LuCu5 (F-43m), Cu-site Pt (Pt_Cu) (6-fold site), 1 in every 20 substituted; r²SCAN; density of states within about 0.4 eV of the Fermi level: 0.444 states/eV per atom
epsilon-TiH2 (I4/mmm); PBEsol; density of states within about 0.4 eV of the Fermi level: 0.392 states/eV per atom
Nb2VCN2 (I4/mmm), neutral C vacancy (Vac_C), periodic cell with 30 atoms; r²SCAN+rVV10; density of states within about 0.4 eV of the Fermi level: 0.389 states/eV per atom
NiAs-type PtBi; r²SCAN (remark: doubtful); density of states within about 0.4 eV of the Fermi level: 0.544 states/eV per atom
TiNb (Pm-3m); r²SCAN; density of states within about 0.4 eV of the Fermi level: 1.770 states/eV per atom
WTe2, neutral W vacancy (V_W) in a sheet, periodic cell with 36 atoms; PBE; density of states within about 0.4 eV of the Fermi level: 0.324 states/eV per atom
Li4CaMgSi2 (R3m), neutral Li vacancy (V_Li) (next to 4 Li, 3 Mg and 3 Si), periodic cell with 32 atoms; PBEsol; density of states within about 0.4 eV of the Fermi level: 0.215 states/eV per atom
W2MoN3 (P-6m2), neutral N vacancy (next to 6 W), 24-atom cell; PBE; density of states within about 0.4 eV of the Fermi level: 0.492 states/eV per atom
HfMoN2 (P-6m2); MS2; density of states within about 0.4 eV of the Fermi level: 0.422 states/eV per atom
Cu3Sn2Bi (P-3m1), Sn-site As (As_Sn) (site 1 of 2), 25% As doping; WC; density of states within about 0.4 eV of the Fermi level: 0.399 states/eV per atom
YCoGa5 (P4/mmm), Co-site Fe (Fe_Co), 1 in every 4 substituted; BLYP; density of states within about 0.4 eV of the Fermi level: 0.373 states/eV per atom
Zr4Al2CN (P-3m1), neutral Zr vacancy (next to 3 C), 32-atom cell; PBEsol; density of states within about 0.4 eV of the Fermi level: 0.515 states/eV per atom